Formula; Space group; Case; Theory; Remark; Result; lab value
monoclinic O₇Sc₂Ti₂; C2/m, no. 12; -; r2SCAN, harmonic; -; "top of the phonon spectrum by r2SCAN 995 cm⁻¹; lowest phonon among the waves that double the cell (negative if imaginary) by r2SCAN 75 cm⁻¹; ratio of the lowest phonon gap's upper edge to its lower (1 if there is no gap) by r2SCAN 1.02; harmonic heat capacity per volume at 298 K by r2SCAN 2.343 MJ/(m³·K)"; -
Ti4BN3; Cmcm; -; r2SCAN; -; net moment 0.00 μB per atom; -
rock-salt SrS; Fm-3m; -; DD-RSH-CAM with spin-orbit coupling; -; calculated band gap 4.23 eV; band gap 4.1 eV (298 K)
orthorhombic AsSc₂Se; Imma, no. 74; -; r2SCAN; -; volume 20.4 Å³ per atom; -
trigonal Br₂Er₂Si; P-3m1, no. 164; temperature: 300, mass of: Si, mass: 72.6; Boltzmann equation in r2SCAN+rVV10, with Si's mass set to 72.6; without scattering by electrons; "mean lattice thermal conductivity at 300 K by the Boltzmann equation in r2SCAN, with one element's mass changed 5.71 W/(m K); lattice thermal conductivity in its best direction at 300 K by the Boltzmann equation in r2SCAN, with one element's mass changed 8.15 W/(m K); lattice thermal conductivity in its worst direction at 300 K by the Boltzmann equation in r2SCAN, with one element's mass changed 0.82 W/(m K); ratio of the best direction's lattice thermal conductivity to the worst's at 300 K by the Boltzmann equation in r2SCAN, with one element's mass changed 9.92; mean lattice thermal conductivity with one isotope of each element at 300 K by the Boltzmann equation in r2SCAN, with one element's mass changed 5.80 W/(m K); lattice thermal conductivity along a at 300 K by the Boltzmann equation in r2SCAN, with one element's mass changed 8.15 W/(m K)"; -
LaIrGe2; Cmcm; (021) surface; r2SCAN; -; surface energy 1.28 J/m²; -
MoNi3; Pmmn; (001) surface, no spin; r2SCAN; -; work function 4.88 eV; -
orthorhombic CaO₄Sr₃; Cmmm, no. 65; -; HSE06; -; calculated band gap 4.81 eV; -
cubic HPd₃Sn; Pm-3m, no. 221; -; r2SCAN; -; net moment 0.00 μB per atom; -
PdCd6; Cmcm; (112) surface; r2SCAN; -; surface energy 0.74 J/m²; -
trigonal AlO₃Si; P-31m, no. 162; -; HSE06; -; "birefringence at 248 nm on HSE06's bands 0.004; refractive index at 248 nm on HSE06's bands 1.79"; -
rhombohedral AlO₃V; R-3, no. 148; temperature: 300; Boltzmann equation in PET-OMat, on a structure that the potential relaxed and DFT didn't; -; "mean width of the phonons, as a share of their frequency, at 300 K by the Boltzmann equation in a learned potential 1.15 %; share of the lattice thermal conductivity that is tunnelling between modes at 300 K by the Boltzmann equation in a learned potential 3.05 %; share of the heat-carrying phonons' scattering that is by four-phonon collisions at 300 K by the Boltzmann equation in a learned potential 3.3 %; free path beyond which half of the heat is carried at 300 K by the Boltzmann equation in a learned potential 33.7 nm"; -
AgCu2AsTe4; I-4; (123) surface; r2SCAN; -; surface energy 0.29 J/m²; -
rhombohedral Hg₄Se₅Zn; R3m, no. 160; -; r2SCAN; -; volume 28.1 Å³ per atom; -
monoclinic Cu₃Pd₄ (101) surface; C2/m, no. 12; -; r2SCAN; -; work function 4.86 eV; -
orthorhombic B₄Mn₃MoW₂; Amm2, no. 38; -; r2SCAN; -; bulk modulus 266 GPa; -